a Ge vacancy near the interface of SiO2 on Si0.75Ge0.25(110) strained to Si, 4.6 Å into the Si0.75Ge0.25 from interface 2, at a site bonded to 4 Si
functional: TASK
remark: one site in one model; one charge is only metastable; a nearby site is lower; a lower state of another sort isn't counted; includes a wider rearrangement of the stack; the carrier is trapped on other atoms nearby; its rebonding leaves an atom further out short of a bond; the same calculation in HSE06 missed its lab check
transition level above valence band of Si0.75Ge0.25 (0/-1): 1.80 eV
transition level above valence band of Si0.75Ge0.25 (-1/-2): -1.44 eV

Pt substituting for Si, plus added H, near the interface of the HfO2/SiO2 stack on Si0.75Ge0.25(001) strained to Si, d = 3.1 Å into Si0.75Ge0.25, measured from interface 1 (SiO2 on the upper (001) face of Si0.75Ge0.25)
functional: TASK
remark: one site in one model; not checked against measurements
transition level above valence band of Si0.75Ge0.25 (0/-1): 0.14 eV